First-principles data

Task: estimate the RPA@r²SCAN result for spinel tin(IV) nitride (Fd-3m, #227).
Answer: E_f 0.08 eV/atom

Q: What does DFT (r2SCAN) give for a (001) slab of NiCu (C2/m, #12) (7.7-Å-thick slab) (remark: doubtful: it includes the strain energy of another functional's geometry)?
A: The surface formation energy is 2.25 J/m2.

Task: estimate the AM05 result for a (001) slab of LuAgTe2 (P-421m, #113) (9.2-Å-thick slab).
Answer: EA 3.47 eV

Task: estimate the mBEEF result for a Pd substitutional on Be (Pd_Be) in B3 beryllium telluride (site fraction 1/27).
Answer: max. atomic spin moment ms 0.629 μB

Task: estimate the DFT (r2SCAN) result for the neutral Te vacancy (V_Te) (site 3 of 4) in a sheet of rhenium ditelluride (calculated in a cell of 36 atoms).
Answer: EA 3.86 eV

Q: What does hybrid DFT (HSE06) give for Ga substituting for B in a sheet of AgBSe2 (1 in 8) (remark: doubtful)?
A: The EA is 3.60 eV.

Q: What does DFT (r2SCAN) give for the (11-20) surface of MgCN2 (R-3m) (6.5 Å film)?
A: The ionization potential is 5.78 eV.

Q: What does BEEF-vdW give for a (0001) slab of FeCo4 (R-3m, #166) (4.0-Å-thick slab)?
A: The density of states N(E) averaged over approximately EF ± 0.2 eV is 1.357 states/eV per atom, the spin polarisation of the electronic states near the Fermi level is -81.58 % and the max. atomic spin moment ms is 2.763 μB.

Q: What does DFT (r2SCAN) give for LaNi2SnP (P4/nmm, #129)?
A: The volume is 18.1 Å³ per atom.

Q: What does DFT (r2SCAN) give for a Hf substitutional on Mo (Hf_Mo) (site 3 of 4) in W2Mo7Pt3 (Pm, #6) (site fraction 1/14)?
A: The density of states N(E) averaged over approximately EF ± 0.4 eV is 0.811 states/eV per atom.

Q: What does hybrid DFT (HSE06) give for a (010) slab of SrCaPdGa (Amm2, #38) (10.9-Å-thick slab)?
A: The calculated electronic band gap is 0.00 eV.

Task: estimate the PET-OMAD-S (machine-learned potential) result for TiCu8 (I4/mmm).
Answer: G_Hill 47.60 GPa, VRH Young's modulus 129.3 GPa, C11 238.2 GPa, C12 74.07 GPa, C13 142.5 GPa and C33 177.8 GPa

Task: estimate the DFT-PBEsol result for a (100) slab of SrAg5In (I-4m2, #119) (10.8-Å-thick slab).
Answer: surface formation energy 0.93 J/m2

Q: What does hybrid DFT (HSE06) give for a thin (11-20)-oriented layer of ordered Mg0.25Zn0.75Te (~11 Å thick, outermost Te replaced by S)?
A: The ionization potential is 5.89 eV.

Q: What does MACE-MPA-0 (machine-learned potential) give for a W substitutional on Hf (W_Hf) in HfZrTi2N4 (R-3m, #166) (site fraction 1/4)?
A: The ΔE_sub is 3.28 eV.

Q: What does hybrid DFT (HSE06) give for InGa5Al2N8 (C222, #21)?
A: The calculated largest eigenvalue gap in the neighborhood of the Fermi level is 3.016 eV and the calculated E_LUMO − E_HOMO is 3.016 eV.

Q: What does PBEsol+D3 give for a neutral Hg vacancy in HgB4O7 (Pmn21) (48-atom cell)?
A: The calculated largest eigenvalue gap in the neighborhood of the Fermi level is 4.059 eV and the calculated E_LUMO − E_HOMO is 0.140 eV.

Q: What does DFT (LDA) give for TiCu3Ni2 (R3m)?
A: The calculated electronic band gap is 0.00 eV.

Q: What does MS-B86bl give for Mg3Y3Pt2Al (P31m, #157)?
A: The density of states N(E) averaged over approximately EF ± 0.4 eV is 0.666 states/eV per atom.

Q: What does DFT (r2SCAN) give for ZrPdSb (Pnma)?
A: The density of states N(E) averaged over approximately EF ± 0.4 eV is 0.469 states/eV per atom.

Task: estimate the MS-PBEl result for a thin (100)-oriented layer of manganese aluminum (≈8-Å-thick layer, indices in the ordered crystal's lattice basis).
Answer: work function 4.60 eV

Task: estimate the vdW-DF-C09 result for the (110) surface of MgRhPdZn (F-43m) (6.4 Å film).
Answer: calculated electronic band gap 0.00 eV

Q: What does DFT (r2SCAN) give for the neutral P vacancy (V_P) (4-fold site) in Ca2MgPt7P3 (I-4m2, #119) (calculated in a cell of 26 atoms)?
A: The average outward displacement of the defect's nearest neighbors is -0.135 Å and the max. displacement of host atoms is 0.143 Å.

Q: What does HSE03+SOC give for a (001) slab of CsLiPbSe2 (C2/m, #12) (9.8-Å-thick slab)?
A: The EA is 2.21 eV.